Compound; Symmetry; System; Functional; Remark; Result
TiP2O6F2; P-3; -; LDA; -; average volume per atom 11.9 Å³ per atom
LaPdP; P63/mmc; -; PBEsol; -; average volume per atom 20.4 Å³ per atom
In3AuBi4; I-42m; in the unit cell of In3AuSb4; HSE06; -; density of electronic states g(E) within roughly 0.2 eV on either side of the Fermi level 0.393 states/eV per atom
Sn3SiGe4; R3m; -; r²SCAN; -; minimum optical phonon frequency ω_min at the Γ point (imaginary modes negative) 35.37 1/cm
ZnCdSe2; Cm; -; r²SCAN+SOC; -; average volume per atom 25.7 Å³ per atom
Zr2V3Ir; R-3m; -; MS-PBEl; -; formation energy from the elements -0.47 eV per atom
TiNbMoSi6; P2; -; LDA; doubtful: it includes the strain energy of another functional's geometry; formation energy from the elements -0.62 eV per atom
CsCl-type calcium telluride; -; pressure: 1.5 GPa; WC; doubtful: it includes the strain energy of another functional's geometry; enthalpy per atom referenced to the NiAs-type polymorph 254.9 meV/atom
Mg2AgInSe4; I-42m; pressure: 1 GPa; AM05; -; theoretical E_gap 1.24 eV
Na2GaAlO4; I-4; -; HSE06+BSE; -; refractive index at 589 nm including excitonic effects 1.784
HfTaMo2; Fm-3m; -; SevenNet-0 (machine-learned potential); -; "G_H 15.70 GPa; Hill Young's modulus E_H 45.85 GPa; stiffness matrix element C11 244.8 GPa; stiffness matrix element C12 163.6 GPa; stiffness matrix element C44 7.26 GPa; Hill-averaged Poisson ratio 0.460"
Zn2GeSiN4; I-42m; ε_[001] = -2%, uniaxial; LAK; -; theoretical E_g (direct) 2.703 eV